DFT results

r2SCAN-L gives SnPtSSe3 (Pm) (remark: doubtful: it includes the strain energy of another functional's geometry) a formation energy of -0.43 eV per atom.
BEEF-vdW predicts that Zn2V3MnO8 (R-3m) (remark: doubtful: it includes the strain energy of another functional's geometry) has a formation energy of -1.97 eV per atom.
MACE-MPA-0 (machine-learned potential) predicts that InYAl2N4 (P3m1) has a formation energy of -0.93 eV per atom.
rSCAN predicts that ZnPb4SSe4 (I4/m) (remark: doubtful: it includes the strain energy of another functional's geometry) has a formation energy of -0.62 eV per atom.
HSE06 gives MgHgTe2 (C2/c) (remark: doubtful: it includes the strain energy of another functional's geometry) a formation energy of -0.56 eV per atom.
MACE-MPA-0 (machine-learned potential) predicts that disodium oxide (Na2O) (Pnma) has a formation energy of -1.24 eV per atom. In the lab, Na2O (α, cubic) shows a formation enthalpy of -418 kJ/mol (298 K).
rev-vdW-DF2 predicts that TiTaCr4 (F-43m) (remark: doubtful: it includes the strain energy of another functional's geometry) has a formation energy of -0.13 eV per atom.
PBEsol predicts that hafnium orthosilicate (HfSiO4) (Cmmm) has a formation energy of -3.06 eV per atom. When HfSiO4 (hafnon (zircon structure), I41/amd) is measured, the formation enthalpy is -2050.6 kJ/mol (298 K, drop solution calorimetry).
HSE06 gives TiCu6Al5 (Cmmm) a formation energy of -0.18 eV per atom.
PBEsol predicts that Hf2CoNiSi4 (Pm) has a formation energy of -0.71 eV per atom.
SCAN+rVV10 gives nickel chlorostannate (NiSnCl6) (R-3) (remark: doubtful: it includes the strain energy of another functional's geometry) a formation energy of -1.09 eV per atom.
r2SCAN predicts that IrCo2AgAl4 (C2/m) (C2/m order) (remark: doubtful: it includes the strain energy of another functional's geometry) has a formation energy of -0.47 eV per atom.